Crystal	System	Theory	Remark	Isotropic ¹³C hyperfine coupling a [MHz]	Axial ¹³C hyperfine coupling b (A∥ = a + 2b) [MHz]	Net spin on the atom (in its Voronoi cell) [electrons]
4H-silicon carbide	Ca replacing Si (Ca(Si)), 4H polytype, charge +1, spin 3/2, on the quasi-cubic site of Si, about Cs symmetry, nucleus: C with 3 Si at 1.85 to 1.86 Å and 1 Ca at 2.25 Å, with the most spin, mean of 2 alike	DD-PBE0 on HSE06 geometries	a state with opposed spins is lower; the ground state is unsure	14.7	17.3	0.544
diamond (carbon)	substitutional Cd dopant (Cd(C)), charge 0, spin 1, about C3v symmetry, nucleus: C with 4 C at 1.50 to 1.57 Å, 1.5 Å from the atom with the most spin, mean of 6 alike	PBEsol on HSE06 geometries	-	-4.94	1.01	0.015